Ti6Ga2N in P4/mmm, neutral Ga vacancy, 36-atom cell, from the pure elements / PET-MAD-S 1.6 (machine-learned potential) / formation energy E_f: 3.36 eV
SrPdAuSn2 (100) in No. 129, 9.3 Å thick / HSEsol (remark: doubtful: it includes the strain energy of another functional's geometry) / surface energy σ: 0.88 J/m2
SrCa2Pt8Pd in C2/m, neutral Pt-on-Ca antisite, 36-atom cell, from the pure elements / HSE06 (remark: doubtful: it includes the strain energy of another functional's geometry) / formation energy E_f: 3.38 eV
InGaAlP3 (110) in No. 36, 11.6 Å thick / HISS / CBM depth below vacuum: 3.56 eV
LiBC in No. 194 / PBEsol / cell volume per atom: 7.6 A^3/atom
Nb4ZnAlC2 in P-6m2, Zr substituting for Nb (site 1 of 2), 1 in 16 / r2SCAN+SOC / energy of substitution: -0.40 eV
MgCd3Sn2O6 in Pm / HSE06+D3 / lattice parameter a: 6.604 angstrom / unit-cell parameter b: 3.328 angstrom / c lattice constant: 8.632 angstrom
AuAg4Ga in Amm2, neutral Ag vacancy (site 3 of 4), 36-atom cell, from the pure elements / PET-MAD-S 1.6 (machine-learned potential) / formation energy E_f: 0.62 eV
AuAg2Sn in No. 123, neutral Ag antisite on the Au site, 32-site supercell / r²SCAN / mean outward displacement of first-shell atoms from the defect site: -0.004 angstrom / max. displacement of host atoms: 0.040 angstrom
Al4PAsSb2 in No. 38, neutral Al antisite on the Sb site, 48-site supercell / PBEsol / mean outward displacement of first-shell atoms from the defect site: -0.064 angstrom / max. displacement of host atoms: 0.317 angstrom
CaIn3 in No. 194, Hf-for-Ca substitution, 1 in every 6 substituted / HSE06 / density of states N(E) averaged over approximately E_F ± 0.4 eV: 0.414 states/eV per atom
Mo4C3 (11-20) in No. 160, 7.5 Å thick / r²SCAN / calculated energy gap: 0.00 eV
Ba2SrGa in P4/mmm, (110) surface, 8.7 Å film / HSE06 / calculated energy gap: 0.00 eV
Fe2CoPtNi8 in No. 10, Zn-for-Fe substitution, 1 in every 4 substituted / PBEsol / lattice parameter a: 5.010 angstrom / unit-cell parameter b: 3.513 angstrom / c lattice constant: 7.895 angstrom / mean dopant-site bond length (CN = 12): 2.502 angstrom / volume change per atom: 0.326 %
NiBiTe (110) in No. 31, 12.7 Å thick / r²SCAN / work function φ: 4.50 eV
Ti3Ru2Au in No. 123 / r²SCAN / lattice parameter a: 3.058 angstrom / c lattice constant: 9.852 angstrom / density: 9.781 g/cm^3 / nearest-neighbor distance averaged over all atoms: 2.682 angstrom / minimum interatomic distance: 2.645 angstrom
Sc6InGa in No. 123, Sn-for-Ga substitution, 1 in every 4 substituted / r2SCAN+SOC / density of states N(E) averaged over approximately E_F ± 0.4 eV: 1.392 states/eV per atom
NbNi5 in No. 216 / HSE06 / density of states N(E) averaged over approximately E_F ± 0.4 eV: 0.469 states/eV per atom
Cu2MoSe4 in No. 121, 2D slab, 2L / r²SCAN / CBM depth below vacuum: 4.37 eV
RuNiAl12 in No. 38, neutral vacancy on the Al sublattice (next to 9 Al, 1 Ni and 1 Ru), 28-site supercell / r²SCAN (remark: doubtful: a label or description may not fit the structure that was computed) / mean outward displacement of first-shell atoms from the defect site: -0.253 angstrom / max. displacement of host atoms: 2.517 angstrom
Ca2MgZn4Ge3 in No. 115, In-for-Mg substitution, 1 in every 4 substituted / BEEF-vdW (remark: doubtful: it includes the strain energy of another functional's geometry) / energy of substitution: 0.29 eV
HfZrCr4 in F-43m, Mo substituting for Cr, 1 in 16 / BEEF-vdW / density of states N(E) averaged over approximately E_F ± 0.4 eV: 0.829 states/eV per atom
PdFeOTe in P4/nmm, (100) surface, 5.8 Å film / HISS (remark: doubtful: this k-mesh is coarse for a metal) / work function φ: 4.63 eV
SrInAlTe4 (100) in No. 125, 8.2 Å thick / HSE06 / ionization energy: 6.11 eV